Compound  Space group  Functional  Remark  Result
Sc5S2  C2/c, no. 15  r²SCAN  -  mass per unit volume 3.38 g/cc; E_hull (compound itself excluded from the hull) 95 meV atom⁻¹; cohesive energy per atom 4.84 eV atom⁻¹; DOS(EF) 0.83 per eV per atom
AlSiCN  P3m1, no. 156  time-dependent r²SCAN  -  main EELS peak energy (TDDFT) 22.2 eV
Ti3AlO  Cmcm, no. 63  r²SCAN, for the best-conducting or the mean polarisation  above a zero of ε1 at 1.33 eV that is too damped to count  Epl of the lowest plasmon mode (best-conducting or average polarization) 16.58 eV
A15 Mo3Sn  -  GGA-PBEsol  -  atomic volume 16.2 Å^3/atom